First-principles data

Q: What does r²SCAN+rVV10 give for Cs2CaThTe4 in P2/m, monoclinic (at 300 K)?
A: The frequency below which heat is carried (50%) is 32 cm-1 and the frequency below which heat is carried (90%) is 71 cm-1.

Task: estimate the r2SCAN result for YCuS2 in P2/m, monoclinic (at 300 K).
Answer: frequency below which heat is carried (50%) 42 cm-1 and frequency below which heat is carried (90%) 127 cm-1

Q: What does r2SCAN give for Ca4CeN4 in C2/m, monoclinic (at 600 K)?
A: The frequency below which heat is carried (50%) is 64 cm-1 and the frequency below which heat is carried (90%) is 219 cm-1.

Q: What does r2SCAN give for HfFeRhAl in F-43m (at 600 K)?
A: The frequency below which heat is carried (50%) is 68 cm-1 and the frequency below which heat is carried (90%) is 139 cm-1.

Task: estimate the r²SCAN+U result for NiInTeO6 in P42nm, tetragonal (at 600 K).
Answer: frequency below which heat is carried (50%) 86 cm-1 and frequency below which heat is carried (90%) 212 cm-1

Task: estimate the r2SCAN result for Mg6ZrS8 in Fm-3m (at 600 K).
Answer: frequency below which heat is carried (50%) 66 cm-1 and frequency below which heat is carried (90%) 238 cm-1

Task: estimate the r2SCAN result for NbS (niobium(II) sulfide) in P-6m2, hexagonal (at 300 K).
Answer: frequency below which heat is carried (50%) 108 cm-1 and frequency below which heat is carried (90%) 178 cm-1

Task: estimate the r²SCAN+rVV10 result for cadmium tin diphosphide chalcopyrite (at 600 K).
Answer: frequency below which heat is carried (50%) 37 cm-1 and frequency below which heat is carried (90%) 94 cm-1

Task: estimate the r2SCAN result for LiNdGeO4 in Pbcn (at 600 K).
Answer: frequency below which heat is carried (50%) 64 cm-1 and frequency below which heat is carried (90%) 199 cm-1

Q: What does r2SCAN give for CuAl2AsSe2 in I-4m2 (at 600 K)?
A: The frequency below which heat is carried (50%) is 42 cm-1 and the frequency below which heat is carried (90%) is 112 cm-1.

Task: estimate the r2SCAN result for YHSe in P-6m2, hexagonal (at 300 K).
Answer: frequency below which heat is carried (50%) 113 cm-1 and frequency below which heat is carried (90%) 159 cm-1

Q: What does r2SCAN give for Al2(Se2O5)(SeO3)2 in Pc, monoclinic (at 600 K)?
A: The frequency below which heat is carried (50%) is 43 cm-1 and the frequency below which heat is carried (90%) is 172 cm-1.

Q: What does r2SCAN give for Ba2MgGe2O7 in P-421m (at 300 K)?
A: The frequency below which heat is carried (50%) is 39 cm-1 and the frequency below which heat is carried (90%) is 239 cm-1.

Q: What does r2SCAN give for InGa3N4 in Cm (at 600 K)?
A: The frequency below which heat is carried (50%) is 89 cm-1 and the frequency below which heat is carried (90%) is 197 cm-1.

Task: estimate the r²SCAN+U result for Fe2GeO4 (iron(II) orthogermanate) in I41/a, tetragonal (at 300 K).
Answer: frequency below which heat is carried (50%) 85 cm-1 and frequency below which heat is carried (90%) 204 cm-1

Task: estimate the r²SCAN+rVV10 result for InGeS3 in P-31m, trigonal (at 300 K).
Answer: frequency below which heat is carried (50%) 39 cm-1 and frequency below which heat is carried (90%) 101 cm-1